Calculated properties

Calculations on Pd at the Σ7 (321)[-111] symmetric tilt grain boundary in bcc Mo (substituting for Mo 2.3 Å from the boundary plane, one solute atom per 0.93 nm²) with r2SCAN (remark: this method missed its lab check) yield a segregation energy from substitutional solution in bulk molybdenum (negative when the solute is bound) of -0.40 eV. With r2SCAN, we obtain for Sc at the coincidence-site interface joining Mo(001) to TiN(001) (solute replacing the most compressed Mo atom, one per 0.79 nm², 8:9 surface-cell coincidence, 45° rotation, strain on TiN -0.7% and -0.7%) (remark: not checked against measurements; an idealized interface, with no sites tried inside the TiN) a segregation energy from substitutional solution in bulk molybdenum (negative when the solute is bound) of 0.13 eV.